Computed values

| crystal | symmetry | case | theory | remark | result |
|---|---|---|---|---|---|
| Rh | Fm-3m, No. 225 | Al_Rh + N_i defect complex, separated by 3.38 Å, 3 host atoms adjacent to both, 6 Rh around N, 108-site supercell | RPBE on rescaled r2SCAN geometries | not checked against measurements | binding energy E_b (positive values indicate an attractive interaction) 0.121 eV |
| Mo | Im-3m, No. 229 | W_Mo + H_i defect complex, 108-site supercell, pair distance 4.80 Å, no shared host neighbors, H coordinated to 4 Mo | r²SCAN | not checked against measurements | binding energy E_b (positive values indicate an attractive interaction) 0.003 eV |
| CuAl2 | I4/mcm | Mn-F pair (Mn on Cu's site and interstitial F), θ phase structure, 96-site supercell | r²SCAN | not checked against measurements; the functionals find different magnetic states | binding energy of the lowest-energy configuration found (positive = attractive) 0.013 eV |
| NiSi | Pnma, No. 62 | C_Ni–H_i pair (with C off-center), MnP prototype, 96-site supercell, pair distance 2.71 Å, 1 common host neighbour, C coordinated by 4 Si and 1 Ni, H by 3 Ni and 2 Si | r²SCAN | not checked against measurements; may include binding to the vacancy beside C; the interaction reaches far, so further shells and periodic images may matter | binding energy E_b (positive values indicate an attractive interaction) 0.087 eV |